Simulation summary

Task: estimate the rev-vdW-DF2 result for HCOOH* → HCOO* + H* on ethylbenzene-precovered Mo(110) (1.7 molecules/nm²) (1.75 nm² cell, PhEt: ethylbenzene) (remark: this method missed its lab check on clean surfaces' barriers; the search may have missed a lower arrangement of the layer; the clean surface's cell may differ in width).
Answer: transition-state energy relative to that on the clean surface, both referenced to the gas phase -0.05 eV